Formula; Case; Theory; Remark; Result
β-Si3N4 (0001) surface without adsorbates; "surface N atom (bonded to 2 Si, and to Hf of the adsorbate; 0.3 Å below the adsorbate-free surface's top heavy atom; one of 3 alike) beside intact adsorbed HfCl4, adsorbed at a surface density of 0.67 × 10¹⁴ per cm²"; r2SCAN ΔSCF on r2SCAN+rVV10 geometries; "its lab check passed, but had no case like this; the surface is metastable, as it has a lower form; partly dissociated, with a bond stretched by over 18%"; "N 1s core-level binding energy (CLBE, from the surface's pre-adsorption vacuum level, aligned to one measured peak) 402.35 eV; binding energy offset of the nitrogen 1s photoemission peak from the substrate's own peak -0.29 eV; N 1s CLS in the initial-state approximation, relative to the substrate peak -0.04 eV; final-state contribution to the N 1s core-level shift relative to the substrate peak -0.25 eV"
(101) face of alpha-cristobalite SiO2 carrying 4.9 hydroxyls per square nanometre as single silanols; "N atom (in C10H23MoN3; bonded to 2 C and Mo) of the adsorbed product of the step O-Mo(NtBu)2(NMe2)* + O → O-Mo(NtBu)2(NMeCH2)* + OH (earlier: Mo(NtBu)2(NMe2)2 binds at O-H and loses NMe2 as HNMe2), adsorbed at a surface density of 0.61 × 10¹⁴ per cm²"; HSE06 ΔSCF on r2SCAN+rVV10 geometries; "its lab check passed, but had no case like this; the product may have lower forms"; N 1s core-level binding energy (CLBE, from the surface's pre-adsorption vacuum level, aligned to one measured peak) 405.25 eV